The (100) surface of MgWOsZn (F-43m) was studied in DFT (r2SCAN), where its surface energy equals 2.0 J/m². an Al3GaN4(230) slab (Pmn2_1) was studied in DFT (r2SCAN), where its surface energy equals 2.4 J/m². a Sn3CoFe2(041) slab (Cmmm) was studied in DFT (r2SCAN), where its surface energy equals 1.1 J/m². Within DFT (r2SCAN), a bismuth tungstate(111) slab (Aea2) is found to have a surface energy of 0.7 J/m². The (01-12) surface of Cd3(BO3)2 (R-3c) was studied in DFT (r2SCAN), where its surface energy equals 0.4 J/m². Within DFT (r2SCAN), the (311) surface of pyrite-type SnO2 (Pa-3) is found to have a surface energy of 1.6 J/m². a SnCs2S3(111) slab (Cmcm) was studied in DFT (r2SCAN), where its surface energy equals 0.1 J/m². Within DFT (r2SCAN), a ZnBeGe2As4(121) slab (I-4) is found to have a surface energy of 0.9 J/m². an Al4Ni3CoMn8(100) slab (P-43m) was studied in DFT (r2SCAN), where its surface energy equals 1.9 J/m². Within DFT (r2SCAN), a SnCa2SrTe4(010) slab (Cm) is found to have a surface energy of 0.4 J/m². a double perovskite PtNiLa2O6(011) slab was studied in DFT (r2SCAN) (remark: may be polar), where its surface energy equals 1.7 J/m². The (10-14) surface of CaPa2CO4 (R-3m) was studied in DFT (r2SCAN), where its surface energy equals 0.9 J/m². The (010) surface of ScNiCu2 (Pmmn) (no spin) was studied in DFT (r2SCAN), where its surface energy equals 1.6 J/m². an AgCs2H2I2F3(150) slab (C2) was studied in r²SCAN+rVV10, where its surface energy equals 0.2 J/m². a Ca2Sr3As3(0001) slab (P6_3/mcm) was studied in DFT (r2SCAN), where its surface energy equals 0.6 J/m². The (110) surface of CsTaTeO6 (Imma) was studied in DFT (r2SCAN), where its surface energy equals 1.2 J/m². Within r²SCAN+rVV10, an AgNa2As(100) slab (Cmcm) is found to have a surface energy of 0.5 J/m². The (001) surface of TaNi (Pmma) was studied in DFT (r2SCAN), where its surface energy equals 2.5 J/m². Within r²SCAN+rVV10, an AlPt2Na(010) slab (Cmcm) is found to have a surface energy of 0.9 J/m². Within r²SCAN+rVV10, the (10-17) surface of AuRhS2 (R3m) (remark: perhaps lowered by a distortion) is found to have a surface energy of 0.6 J/m². Within r²SCAN+rVV10, a Sb3AsS4Br3Cl(102) slab (P1) is found to have a surface energy of 0.2 J/m². Within DFT (r2SCAN), an Al3CoO6(110) slab (P2) (no spin) is found to have a surface energy of 1.9 J/m². a MoCu3AsSe3(001) slab (Pma2) was studied in DFT (r2SCAN) (remark: may be polar), where its surface energy equals 0.6 J/m². Within r²SCAN+rVV10, a ZnCu4(107) slab (I4/mmm) is found to have a surface energy of 1.8 J/m².